Compound & Space group & Case & Theory & Remark & Result \\
\hline
product complex of the gas-phase reaction Hf(N(CH3)2)4 + SiH3NHSiH3 → Hf(N(SiH3)2)(N(CH3)2)3 + HN(CH3)2 & - & singlet; second reactant: a molecular model of an imide bridge; surface modeled: silicon nitride & ωB97X-D3(BJ) & - & length of the Hf–N bond that is cleaved in the reaction 2.48 Å; Hf-N Mayer bond order (bond broken by the reaction) 0.32; length of the H–N bond that is cleaved in the reaction 3.06 Å; H-N Mayer bond order (bond broken by the reaction) 0.00; d(Hf–N) for the bond formed by the reaction 2.12 Å; MBO of the Hf–N bond that forms in the reaction 0.82 \\
polar orthorhombic (Pca21) Hf$_{0.5}$Zr$_{0.5}$O$_{2}$ with Ti on 6.25% of the cation sites & - & ε = -2% (biaxial), (001) film, Hf$_{15}$Zr$_{15}$Ti$_{2}$O$_{64}$ SQS supercell, uniform P reversal along the tetragonal-mediated path & HSE06 on r2SCAN+rVV10 geometries & - & calculated band gap (at the transition state) 4.90 eV \\
aqueous Si(OSiH$_{3}$)$_{2}$(OH)-OSiH$_{3}$ + H$_{2}$O$_{2}$ reaction (Si–O cleaved, etchant O–O bond preserved, SiO$_{2}$ cluster model) & - & 3 added explicit waters, c(etchant) = 1 mol/L, along the associative path & ωB97M-V/SMD//B3LYP-D4 & this method missed its lab check & relative electronic energy of the pre-reactive complex (separated reactants set to zero) -38.6 kJ/mol; electronic energy of the first transition state (Si–O bond formation with hydrogen transfer) with respect to the isolated reactants 9.8 kJ/mol; first-intermediate (adduct) electronic energy relative to the free reactants 5.0 kJ/mol; electronic energy change from the isolated reactants to transition state 2 (hydrogen transfer) 18.8 kJ/mol; ΔE$_{elec}$ of INT2 (adduct) vs. separated reactants 11.9 kJ/mol; electronic energy of the silicon–oxygen bond cleavage transition state (TS3) referenced to the infinitely separated reactants 15.6 kJ/mol \\
Ru(0001), with a quarter layer of O in hcp hollows (2×2) & - & O atom (bonded to Mo, and to 2 Ru of the surface) of intact adsorbed MoO2Cl2, coverage 0.99 per nm² & PBEsol ΔSCF on r2SCAN+rVV10 geometries & its lab check passed, but had no case like this; at best metastable, as a reacted form is lower & Fermi-referenced O 1s XPS binding energy calibrated to a single measured peak 530.13 eV \\
monoclinic (P21/c) HfO2 with Sc on 6.25% of the cation sites and compensating vacancies on 1.56% of the O sites & - & clamped to the polar phase's (001) plane at -1% biaxial strain, in its own lowest orientation, one quasi-random Hf30Sc2O63 cell & HSE06 on r2SCAN+rVV10 geometries & not checked against measurements & calculated band gap (counting any defect levels) 5.27 eV \\
CHCl⁻ + H dissociation channel of electron attachment to an isolated CH$_{2}$Cl molecule & - & - & r2SCAN-D4//ωB97X-D3(BJ) & not checked against measurements & reaction threshold energy from thermochemistry at 0 K 3.12 eV \\
niobium(IV) carbide (NbC) & Fm$\bar{3}$m, #225 & Mo$_{Nb}$, chemical potentials bounded by the elemental phases or spontaneous vacancy formation, competing compounds not considered & r2SCAN & not checked against measurements & E$_{sol}$(Mo), Nb-rich, μ_Mo = E$_{bulk}$(Mo) 0.26 eV; E$_{sol}$(Mo), C-rich, μ_Mo = E$_{bulk}$(Mo) 0.20 eV \\
a-InZnO (In:Zn = 5:1) & - & 13 O atoms (those within 4 Å of the defect) at an O vacancy (charge 0; the missing O was bonded to 4 In; nearest metals In at 1.8 Å, In at 2.0 Å, In at 2.8 Å, In at 2.8 Å and In at 3.7 Å) & r2SCAN & not checked against measurements; a learned potential made the glass; the structure isn't a minimum in HSE06; it may ionize in a larger cell; includes a lasting rearrangement of the glass & site-averaged initial-state O 1s CLBE shift relative to the same sites without the defect -0.18 eV \\
amorphous InGaZnO_x (In/Ga/Zn molar ratio 3/1/1) & - & O vacancy (charge +1; the missing O was bonded to 2 In and 1 Ga; nearest metals In at 1.7 Å, Ga at 2.0 Å, In at 2.3 Å, In at 3.0 Å and In at 3.4 Å) & HSE06 on r2SCAN geometries & not checked against measurements; a learned potential made the glass; it may ionize in a larger cell; this form is never the stable one in HSE06 & RMS field spread σ$_{B}$ of the whole In, Ga and H EPR hyperfine pattern about its center of gravity 185.0 mT; residual In, Ga and H hyperfine-induced ESR width without the dominant nucleus (SD of the full spectrum about its centre) 36.4 mT; spin participation ratio (as a fraction of a cell of about 170 atoms) 0.062 \\
non-crystalline SiO$_{2}$ with 4.1 surface OH groups per square nanometer & - & butyltrihydroxysilane adsorbed, 1.45 nm² supercell & transition-state theory on rev-vdW-DF2//r2SCAN+rVV10 & not checked against measurements; one patch of a glass that a learned potential made; the slab has a lower form & Arrhenius activation energy of molecular desorption at 250 °C 1.20 eV; 150 °C rate constant for desorption as the intact molecule, as log10(k/s⁻¹) 5.9; 250 °C rate constant for desorption as the intact molecule, as log10(k/s⁻¹) 8.6; 350 °C rate constant for desorption as the intact molecule, as log10(k/s⁻¹) 10.5; 450 °C rate constant for desorption as the intact molecule, as log10(k/s⁻¹) 11.8 \\
clean (0001) surface of ruthenium in comparison with amorphous HfO$_{2}$ bearing 6.7 OH per square nanometer & - & initial uptake of (benzene)(1,3-cyclohexadiene)ruthenium with no inhibitor, gas-phase precursor at a pressure of 10 Pa & transition-state theory on r2SCAN+rVV10 (no better than guessing on published processes) & this method missed its lab check on sticking probabilities; first steps on ideal surfaces, not a film's selectivity; one patch of a glass that a learned potential made; the limits are for a further step that takes 1 s or no time; this approach missed its lab check on selectivity; uptake on HfO2 may be too low; uptake on Ru(0001) may be too high & lower limit of log_10[R$_{uptake}$(Ru(0001))/R$_{uptake}$(HfO$_{2}$)] at 150 °C 6.5; lower limit of log_10[R$_{uptake}$(Ru(0001))/R$_{uptake}$(HfO$_{2}$)] at 250 °C 6.5; lower limit of log_10[R$_{uptake}$(Ru(0001))/R$_{uptake}$(HfO$_{2}$)] at 350 °C 6.4; upper bound on log10 of the uptake-rate ratio, Ru(0001) to HfO$_{2}$, at 150 °C 11.8; upper bound on log10 of the uptake-rate ratio, Ru(0001) to HfO$_{2}$, at 250 °C 13.2; upper bound on log10 of the uptake-rate ratio, Ru(0001) to HfO$_{2}$, at 350 °C 14.1 \\
CH$_{3}$C(O)CHCHCHCH* dissociation to CH$_{3}$C(O)CHCCHCH* + H* at the (111) surface of iridium & - & - & rev-vdW-DF2 & - & C–H distance in the transition state, breaking bond 1.41 Å; abs(ν$_{imag}$) at the TS, rigid slab 658 1/cm; net atomic Bader charges summed over the adsorbate in the transition state -0.51 e; zero-point energy contribution to the forward activation barrier -0.14 eV \\
La-doped polar orthorhombic HfO$_{2}$ (Pca2₁) with La on 6.25% of cation sites and charge-compensating vacancies on 1.56% of O sites & - & zero pressure, single Hf$_{30}$La$_{2}$O$_{63}$ SQS realization, uniform (no nucleation or domain walls) switching through the tetragonal phase & r2SCAN & not checked against measurements; the tetragonal structure is distorted & ΔE$_{sw}$ (switching barrier) 68.2 meV per formula unit; energy of the polarization-reversed state with respect to the starting state, for a fixed dopant arrangement 46.0 meV per formula unit; P$_{s}$ along c (ΔP/2) 46.0 μC/cm² \\
polar orthorhombic (Pca21) HfO2 with Al on 3.12% of the cation sites, Sc on 3.12% of the cation sites and compensating vacancies on 1.56% of the O sites & - & stress-free, one quasi-random Hf30AlScO63 cell, uniform polarization reversal with oxygen crossing the cation planes, through Pbcm & r2SCAN & the same calculation in r2SCAN+rVV10 missed its lab check; real films switch at far lower fields & theoretical intrinsic coercivity from the steepest slope of the polarization-reversal path, forward 20.6 MV/cm; intrinsic coercive field for backward switching, from the steepest slope of the energy path 15.6 MV/cm \\
bare W(110) & - & MoCl5 adsorbed on a full inhibitor layer of thiophene (bound by thiophene → C4H4S*; 2.7 per nm²), 1.48 nm² cell, gas at 10 Pa & transition-state theory on optB88-vdW//r2SCAN+rVV10 & not checked against measurements; the adsorbed precursor is ionized, so this holds only at about one per cell; with estimated vibrations & log10 θ$_{mol}$,eq (fractional, non-reactive) at 400 °C -1.0 \\
NHNH on the (111) surface of molybdenum & - & - & optB88-vdW//rev-vdW-DF2 & the same calculation in rev-vdW-DF2 missed its lab check & binding energy to the surface (negative if bound) -2.99 eV; ΔE$_{f}$ [NH$_{3}$(g)/H$_{2}$(g) reference] 0.18 eV \\